First-principles data

## V2FeNiSn2 (space group I-42d), (110) surface, 8.1 Å film
MACE-MPA-0 (machine-learned potential) results
surface energy: 1.41 J/m2

## PtPd4Cu3 (space group Pmma)
DFT-PBEsol results
density of states within about 0.4 eV of the Fermi level: 0.937 states/eV per atom

## HfPdCuSi2 (space group I-4m2), (100) surface, 3.8 Å film
HSE12s results
remark: doubtful
work function: 4.21 eV

## K2CaBr4, (100) film, about 12 Å thick (on the ordered crystal's own axes)
rev-vdW-DF2 results
ionization energy: 6.35 eV

## CoSn4 (space group P4/nbm), (100) surface, slab thickness = 6.2 Å
DFT-PBEsol results
net magnetic moment: 0.09 μB/atom

## MnP-type platinum monosilicide, Fe atom occupying a Pt lattice site (FePt), 1-in-16 replacement
DFT-PBEsol results
density of states within about 0.4 eV of the Fermi level: 0.256 states/eV per atom

## CsNaHgTe2 (space group I-4m2)
DFT (LDA) results
remark: doubtful: it includes the strain energy of another functional's geometry
formation energy: -0.71 eV/atom

## Pd7Cu3 (space group C2/m), neutral Pd vacancy (VPd) (site 2 of 4), 30-site supercell
DFT (LDA) results
density of states within about 0.4 eV of the Fermi level: 1.071 states/eV per atom

## VNbCSn (space group P-6m2), neutral vanadium vacancy (Vac(V)), vs. pure elements, 32 atoms/cell
DFT (r2SCAN) results
formation energy: 2.32 eV

## Mn2Co4AlGe (space group R-3m), Cu atom occupying a Mn lattice site (CuMn), 1-in-8 replacement
DFT-PBEsol results
substitution energy: 0.97 eV

## Y2GeCl2 (space group R-3m)
SevenNet-0+D3(BJ) (machine-learned potential) results
formation energy: -1.80 eV/atom

## HfPd2Au (space group P4/mmm), (110) surface, 4.8 Å film
DFT (r2SCAN) results
remark: doubtful
density of states within about 0.2 eV of the Fermi level: 0.437 states/eV per atom